First-principles data

At the DD-PBE0 + transition-state theory with r²SCAN prefactors level, interstitial H in amorphous Ga2O3 (180-atom sample no. 6) (remark: a learned potential made the glass; the activation energy is too high, to judge by measurements) shows a log10 D$_{eff}$ [cm²/s] (T = 100 °C, E$_F$ = CBM, trapping at q = -1) of -33.3, a log10 D$_{eff}$ [cm²/s] (T = 200 °C, E$_F$ = CBM, trapping at q = -1) of -26.6, a log10 D$_{eff}$ [cm²/s] (T = 300 °C, E$_F$ = CBM, trapping at q = -1) of -22.3 and a log10 D$_{eff}$ [cm²/s] (T = 400 °C, E$_F$ = CBM, trapping at q = -1) of -19.2.
At the PBEsol + non-self-consistent spin-orbit coupling on rescaled r²SCAN geometries level, a freestanding 1.35-nm-thick (110)-oriented thin film of Rh in Fm$\bar{3}$m (10-layer slab) (remark: functionals differ widely on its moments) shows an electronic density of states at the Fermi energy, N(E$_F$) of 1.42 states/(eV atom).
According to PBE0-D3(BJ)//ωB97X-D3(BJ), the dissociative attachment of a free electron to SnClBr (gas phase, products SnBr⁻ and Cl) (remark: not checked against measurements) has a thermochemical reaction threshold ΔE(0 K) of 2.44 eV.
According to LAK on r²SCAN geometries, an O atom (bonded to 3 In and 1 Zn at 1.94 to 2.33 Å) in amorphous oxide with a metal composition of In:Ga:Zn = 3:1:2 (non-defective cell, melt-quench realization 7) (remark: such values missed their lab check; a learned potential made the glass) has a ¹⁷O quadrupolar coupling constant C_Q of -3.21 MHz.